compound	space group	case	method	remark	result	lab value
B1 ZnSe	-	-	HISS	-	theoretical band gap 0.00 eV	ZnSe (F-43m): band gap 2.7 eV (bulk)
InAsO4	I41/amd	-	PBEsol	-	enthalpy of formation -1.43 eV atom⁻¹	InAsO4 (phase not stated): formation enthalpy -233.8 kcal/mol, or -1.69 eV/atom (298 K)
monoclinic NbFeSr2O6	P2_1/c, monoclinic	-	PET-OMat-S (machine-learned potential)	not the ground state; doubtful	softest optical mode frequency at q = 0 (negative if unstable) 22.56 cm-1	-
AlGaSe2	Cm	-	LDA	-	enthalpy of formation -0.63 eV atom⁻¹	-
hexagonal AlAu2Y3Mg3	P-62m, hexagonal	neutral Al-on-Au antisite defect (Al_Au), 27-atom host supercell, chemical potentials taken from the elemental phases	SevenNet-0 (machine-learned potential)	-	E_f 1.03 eV	-
Au	R-3m	(0001) surface, 7.1 Å film	PBEsol	-	E_vac − E_F 5.26 eV	Au (Fm-3m): work function 5 eV
orthorhombic CuPt3Ba2Ge4	C222, orthorhombic	Al-on-Pt substitution (Al_Pt) (4-fold site), 1 out of 9	optB88-vdW	doubtful: it includes the strain energy of another functional's geometry	substitution energy 0.56 eV	-
Li2O	Fm-3m	(311) surface, 13.8 Å film	PBEsol	-	valence band maximum below the vacuum level 4.22 eV	-
tetragonal MoWSi2(110)	P4mm, tetragonal	11.2 Å slab	r²SCAN	-	specific surface energy 2.34 J/m^2	-
monoclinic V3CaO8(110)	C2/m, monoclinic	14.0 Å slab	r²SCAN	-	conduction band minimum below the vacuum level 4.75 eV	-
orthorhombic Ir7CoFe4	Cmmm, orthorhombic	-	HSEsol	not the ground state	cell volume per atom 13.4 A^3/atom	-
Cu3Au-type Pt3Ti	-	Pb-on-Pt substitution (Pb_Pt), 1 out of 24	BEEF-vdW	doubtful: it includes the strain energy of another functional's geometry	substitution energy 3.27 eV	-
NiFe5	-	slab model of the (010) surface, around 15 Å thick, {110} surface in the parent cubic setting, substitutional Cr on the outermost Fe sites	r²SCAN	doubtful: the result may owe much to the strain of another method's geometry	magnetic moment per atom 2.19 μB per atom	-
HfTiSi	P4/nmm	-	PBEsol	-	cell volume per atom 16.7 A^3/atom	-
monoclinic InAu3Ag	C2/c, monoclinic	-	vdW-DF-cx	-	N(E) within ~0.4 eV of E_F 0.297 states/eV per atom	-
tetragonal Pd6PtCr	P4/mmm, tetragonal	Ag-on-Pt substitution (Ag_Pt), 1 out of 4	r²SCAN	-	substitution energy 0.03 eV	-
Ag3MnF7	-	(010) film, about 11 Å thick (on the ordered crystal's own axes), with Cu for the outermost Ag	vdW-DF2	-	valence band maximum below the vacuum level 6.48 eV	-
orthorhombic Hf2MgO5(001)	Cmcm, orthorhombic	15.5 Å slab	HSE06@PBE	-	theoretical E_g^dir 5.426 eV	-
ZrNbRu2	P4/mmm	Ti substituting for Zr, 1 in 8	r²SCAN	-	substitution energy -0.16 eV	-
CdIn2SnAs4	I-42m	Pb substituting for Sn, 1 in 4	HSE06	-	theoretical energy gap between occupied and unoccupied states 0.137 eV	-
monoclinic Ga2Ag2SSe3(100)	C2, monoclinic	5.4 Å slab	GAM	-	theoretical band gap 1.48 eV	-
Ag2ZnSiO4	Pc	Ga substituting for Zn, 1 in 4	r²SCAN+D3(BJ)-ATM	-	theoretical maximum bandgap in the neighbourhood of the Fermi energy 0.986 eV; theoretical energy gap between occupied and unoccupied states 0.000 eV	-
trigonal WZrC2	P3, trigonal	Hf-on-Zr substitution (Hf_Zr) (6-fold site), 1 out of 9	HSE06	doubtful: it includes the strain energy of another functional's geometry	substitution energy -0.07 eV	-
orthorhombic SiS2	Ibam, orthorhombic	Ru-on-Si substitution (Ru_Si), 1 out of 16	rVV10	-	substitution energy 2.70 eV	-
cubic ZnIr2Zr(110)	Fm-3m, cubic	8.9 Å slab	r²SCAN	-	N(E) within ~0.2 eV of E_F 0.429 states/eV per atom	-
rhombohedral Al2V5C3	R-3m, rhombohedral	neutral vacant C site (Va_C) (site 1 of 2), 40-atom host supercell, chemical potentials taken from the elemental phases	HSE06	doubtful: it includes the strain energy of another functional's geometry	E_f 2.84 eV	-
rhombohedral RuSrBa2O6	R-3, rhombohedral	Cl-on-O substitution (Cl_O), 1 out of 24	r²SCAN+rVV10	not the ground state	N(E) within ~0.4 eV of E_F 0.306 states/eV per atom; near-E_F spin polarization 98.43 %; total magnetic moment per cell 9 μB; maximum local spin moment 1.493 μB	-
orthorhombic RhNi3Ta2	Amm2, orthorhombic	-	r²SCAN	doubtful: the cell and its end members may not have kept one structure	mixing energy relative to TaRh2 and TaNi2 in the Immm structure -11.09 meV/atom	-
monoclinic La5BaSb6(010)	C2/m, monoclinic	20.8 Å slab	r²SCAN	doubtful: the cells may differ in a second way, such as a distortion that only some of them made, so their differences needn't come from the stated change	specific surface energy 0.91 J/m^2	-
rhombohedral AlCoLa2O6	R-3, rhombohedral	-	WC	doubtful: it includes the strain energy of another functional's geometry	enthalpy of formation -2.87 eV atom⁻¹	-
orthorhombic Sn2AuLa5	Pbam, orthorhombic	-	r²SCAN+D3(BJ)	-	enthalpy of formation -0.79 eV atom⁻¹	-
monoclinic Ni3PtCr	C2/m, monoclinic	-	WC	-	N(E) within ~0.2 eV of E_F 1.544 states/eV per atom	-